Simulation summary

methylated amorphous SiO2 as a model for SiOCH, with 2.8 Si–CH3 nm⁻² and 1.4 OH nm⁻², tricarbonyl(trimethylenemethane)ruthenium adsorbed on a full inhibitor layer of HCOOH (bound by HCOOH + OH* → CHO2* + H2O; 1.4 per nm²), simulation cell cross-section 1.45 nm² by rev-vdW-DF2//r²SCAN+rVV10 (remark: not checked against measurements; one patch of a glass that a learned potential made; the slab may have a lower form) → E_ads of the molecule (negative = bound) -0.42 eV
4H-carborundum, beryllium substitutional on silicon, 4H, hexagonal silicon site, -2 charge state, defect density 1e20 cm⁻³, electron-phonon scattering neglected by HSE06 (partly with r²SCAN force constants) + T-matrix and Boltzmann transport (remark: the same calculation in r2SCAN missed its lab check on dopants that give free carriers; the defect's scattering is probably a little low; the change in the bonds probably reaches beyond the atoms calculated) → avg. phonon-defect relaxation rate 1/τ_def (f = 2 THz) 0.055 ns⁻¹, avg. phonon-defect relaxation rate 1/τ_def (f = 3 THz) 0.27 ns⁻¹, avg. phonon-defect relaxation rate 1/τ_def (f = 4 THz) 0.80 ns⁻¹, avg. phonon-defect relaxation rate 1/τ_def (f = 6 THz) 4.1 ns⁻¹, avg. phonon-defect relaxation rate 1/τ_def (f = 8 THz) 20 ns⁻¹, avg. phonon-defect relaxation rate 1/τ_def (f = 12 THz) 77 ns⁻¹
TiSi2 (titanium disilicide) (Fddd), solute Rh atoms, rich conditions defined by equilibrium with the elemental solids or by vacancy formation energies falling to zero, other intermetallic or compound phases disregarded by r2SCAN (remark: not checked against measurements) → Q_int (equilibrium, Ti-rich, from the most stable site) 2.37 eV, Q_int (equilibrium, Si-rich, from the most stable site) 3.42 eV
dissociation of MoO2I2* into MoO2I* and I* on Si-terminated hexagonal MoSi2(10-11) by harmonic transition-state theory on rev-vdW-DF2 (remark: this method missed its lab check on barriers; the surface itself rearranges; it probably has a faster way to split) → log10 of the backward rate constant in site⁻¹ s⁻¹ at 300 °C and unit coverages 7.1
gas-phase reaction NbCl5(OMe2) → NbCl5 + Me2O by PBE0-D3(BJ) → length of the Nb-O bond to the dissociating ligand before dissociation 2.317 Å, Σ(Wiberg-Mayer bond orders) to the leaving ligand 0.26, relaxed force constant of the bond that breaks 63 N/m, atoms-in-molecules (AIM) charge on the leaving ligand in the reactant 0.06 e, non-ZPE-corrected dissociation energy to fragments in their unrelaxed geometries 115 kJ mol⁻¹
Si(111), with one H on each top Si atom, etch step (*Si)SiHF2 + HF(g) → *SiH + SiHF3(g) (HF breaking the last Si-Si back bond), 1.15 nm² cell by transition-state theory on rev-vdW-DF2//r²SCAN+rVV10 (remark: r2SCAN+rVV10 missed its lab check on barriers) → base-10 logarithm of the forward rate per unoccupied site in s⁻¹, from the gas at 1 Torr, 25 °C -15.0, base-10 logarithm of the forward rate per unoccupied site in s⁻¹, from the gas at 1 Torr, 250 °C -7.5, base-10 logarithm of the forward rate per unoccupied site in s⁻¹, from the gas at 1 Torr, 600 °C -3.4, log10 of the surface reaction rate constant in s⁻¹ at 25 °C, from the adsorbed state -9.2, log10 of the surface reaction rate constant in s⁻¹ at 250 °C, from the adsorbed state -0.4
Al(C2H5)3* + IrF6* -> Al(C2H5)3F* + IrF5* on Al/Ir-terminated IrAl (110) by harmonic transition-state theory on r²SCAN+rVV10//rev-vdW-DF2 (remark: the same calculation in rev-vdW-DF2 missed its lab check on barriers; a bond is so stretched that an adsorbate may be little more than its pieces; the surface itself rearranges; the barrier may be far too high, as the path may not begin at the reactant's lowest pose; only an estimate, as no saddle converged) → log10 of the forward rate constant in s⁻¹ at 200 °C, per site at unit coverages 4.9, log10 of the forward rate constant in s⁻¹ at 300 °C, per site at unit coverages 6.1, log10 of the forward rate constant in s⁻¹ at 400 °C, per site at unit coverages 6.9
orthorhombic (Pca2_1) ZrO2(001) ferroelectric capacitor with Pt(111) electrodes at zero bias, single-domain film of 8 cation layers, sharp interfaces, fcc Pt electrodes strained to the film lattice, P relative to cubic fluorite by r²SCAN+rVV10 (remark: not checked against measurements; the electrode is strained by up to 5.3%; an electrode reconstructed) → out-of-plane zero-field polarization of the structure at the film center, relative to cubic fluorite 58.5 μC cm⁻², electric displacement field (D) at the film midplane 58.8 μC cm⁻², out-of-plane lattice strain in the center of the film relative to bulk under the same in-plane strain -0.3 %
bare Mo(110) surface, reaction Mo(MeCp)(CO)2(NO) → O* + C8H7MoNO2* (Mo(MeCp)(CO)2(NO) = dicarbonyl(methylcyclopentadienyl)(nitrosyl)molybdenum), simulation cell cross-section 1.12 nm² by rev-vdW-DF2//r²SCAN+rVV10 (remark: r2SCAN+rVV10 missed its lab check on barriers) → transition-state energy referenced to the reactants at infinite separation -6.15 eV
Ga2O3 with an amorphous structure, O atom (bonded to 4 Ga; 3.14 Å from the defect) at an O vacancy holding one H (charge +1; as H on metal; the missing O was bonded to 3 Ga; nearest metals Ga at 1.9 Å, Ga at 2.2 Å, Ga at 2.3 Å, Ga at 3.3 Å and Ga at 3.7 Å) by HSE06 on r²SCAN geometries (remark: such values missed their lab check; a learned potential made the glass) → ¹⁷O quadrupolar coupling constant C_Q 2.40 MHz
dissociation of Ta(NH)I4* into Ta(NH)I3* and I* on N-terminated ε-TaN(10-11) by optB88-vdW//rev-vdW-DF2 (remark: the same calculation in rev-vdW-DF2 missed its lab check; a reactant or product has no intact minimum) → forward activation barrier from the adsorbed reactant 0.04 eV
second transition state in the aqueous oxidation of the Si-Si bond of SiH2(OH)-Si(OH)3 (a cluster model of silicon) by peracetic acid, 3 further explicit waters, etchant at 1 mol/L, multistep oxidation; at this point: Si-O forms, Si-Si breaks and O-O breaks by ωB97M-V/SMD//B3LYP-D4 → Si-Si WBO (bond to leaving group) 0.73, IAO-derived charge of the silicon center 0.73 e, leaving-silicon IAO charge 1.54 e, WBI of the forming Si–O bond 0.15
Ga-Zn-O in the amorphous phase (Ga:Zn at. ratio 5:1), O atom (bonded to 3 Ga; 2.41 Å from the defect) at an O vacancy (charge +2; the missing O was bonded to 2 Ga and 1 Zn; nearest metals Ga at 2.0 Å, Zn at 2.4 Å, Ga at 2.9 Å, Ga at 3.0 Å and Ga at 3.1 Å) by r2SCAN (remark: such values missed their lab check; a learned potential made the glass; includes a lasting rearrangement of the glass) → ¹⁷O quadrupolar coupling constant C_Q 3.71 MHz, electric-field-gradient (EFG) asymmetry η 0.47
the product complex of the gas-phase reaction HF + Si(OCH3)(OSiH3)3 → CH3OH + SiF(OSiH3)3, singlet; second reactant: a molecular model of a methoxy group; surface modeled: silica by PW6B95-D3(BJ)//ωB97X-D3(BJ) (remark: not checked against measurements) → ΔH_298 with respect to the isolated reactants -67.6 kJ mol⁻¹
non-polar orthorhombic (Pbcn) HfO2 with Ce on 6.25% of the cation sites, with the dopants filling adjacent cation planes in turn, normal to the polar phase's c axis, variable-cell relaxation to zero stress, Hf30Ce2O64 supercell by r²SCAN+rVV10 → V per cation 36.76 Å^3
entrance complex for the PtCl(CO)2 + CH3Cl abstraction channel of the gas-phase PtCl2(CO)2 + CH3 reaction, doublet state by PBE0-D3(BJ)//ωB97X-D3(BJ) (remark: not checked against measurements; strong spin-orbit coupling is left out) → ΔH_298 with respect to the isolated reactants -18.3 kJ mol⁻¹
shorted metal-ferroelectric-metal structure of Pca2_1 Hf0.5Zr0.5O2(001) with Ti-terminated TiN(111) as top and bottom electrodes, 8 cation planes thick, ordered alloy, rock-salt TiN strained to fit the film, abrupt single-domain model, polarization counted from cubic fluorite, polarized from bottom to top, with one O vacancy between cation planes 3 and 4 from the bottom, on a site that is fourfold in the bulk, one per 79 Å², neutral cell by spin-polarized r²SCAN+rVV10 on geometries relaxed without spin (remark: not checked against measurements; the film became distorted at an interface) → E_f(vacancy) (vs. O2 at 0 K, uncorrected) 6.55 eV
bare W(100) surface, one impact of a neutral 8 eV He atom, incident along the normal, on a line that passes 0.42 Å from W at the top and 1.76 Å from W 1.5 Å below the top, slab at 0 K by r²SCAN molecular dynamics (remark: one trajectory, not a mean) → maximum penetration depth of He below the topmost surface atom (negative if above it) -1.14 Å, distance of closest approach between the projectile and any W atom 1.24 Å, largest kinetic energy acquired by a recoiling W atom of the target 0.49 eV
gaseous SiF3(dmp)⁺, doublet, rearranged, cation of: (3-dimethylaminopropyl)trifluorosilane by ωB97X-D3(BJ) → minimum internuclear distance r_min(Si–F) 1.567 Å, minimum internuclear distance r_min(Si–C) 1.841 Å, Si–N separation 3.450 Å
amorphous indium gallium zinc oxide with an atomic ratio of In:Ga:Zn = 2:3:1, O atom (neighbours Ga at 1.91 Å (which has 3 O), Zn at 1.99 Å (4 O), In at 2.09 Å (5 O), Zn at 2.10 Å (5 O); 2.51 Å from the defect) at an O vacancy (charge +1; the missing O was bonded to 1 In and 2 Ga; nearest metals Ga at 1.8 Å, Ga at 2.0 Å, In at 2.3 Å, Ga at 3.4 Å and Zn at 3.6 Å) by LAK on r²SCAN geometries (remark: a learned potential made the glass; this form is never the stable one in HSE06) → s-channel spin population in the atom's projector augmented-wave sphere 0.009 electrons, l = 1 projected spin population in the atom's PAW augmentation sphere 0.068 electrons
rearranged OH-terminated amorphous Ta2O5 after adsorption of 0.8 HF/nm², 1.27 nm^2 surface supercell by r²SCAN+rVV10 (remark: one patch of a glass that a learned potential made) → vacuum-level shift ΔE_vac from the unmodified surface, with the slab-interior potential as reference 0.33 eV
In-Zn-O in the amorphous phase (In:Zn at. ratio 5:1), In atom (bonded to 5 O and 1 H; to 6 O without the defect; 2.31 Å from the defect) at an O vacancy holding one H (charge +1; as H on metal; the missing O was bonded to 3 In and 1 Zn; nearest metals In at 2.0 Å, Zn at 2.5 Å, In at 2.6 Å, In at 2.8 Å and In at 3.0 Å) by LAK on r²SCAN geometries (remark: such values missed their lab check, which had only other elements; a learned potential made the glass; the sign means little, as η is near 1) → ¹¹⁵In quadrupolar coupling constant C_Q 154 MHz
gaseous Al(C9H11F6N2O)(Me)2 (C9H11F6N2O has SMILES CN(C)CCN=C(C=C([O-])C(F)(F)F)C(F)(F)F), from the crystal with space group P21/c, 4 formula units per primitive cell, hypothetical packing copied from the In analogue, an ordered model of a disordered crystal by rev-vdW-DF2 → total dipole moment μ_tot 6.60 D, lowest vibrational frequency in the harmonic approximation 18 cm^-1, mean r(Al–O) 1.952 Å, mean r(Al–N) 2.149 Å, mean r(Al–C) 1.986 Å
low-density non-crystalline InGaZnO4 (mass density 4.75 g/cm³), O atom (bonded to 2 In and 1 Ga at 1.84 to 2.16 Å), sample 3, generated by quenching, no defect introduced by r2SCAN (remark: such values missed their lab check; a learned potential made the glass) → ¹⁷O quadrupolar coupling constant C_Q 5.92 MHz, electric-field-gradient (EFG) asymmetry η 0.18